Au3Hg2In3Se8 (space group No. 81), lattice fixed to that of Ag3Hg2In3Se8; LDA; theoretical energy gap: 0.0 eV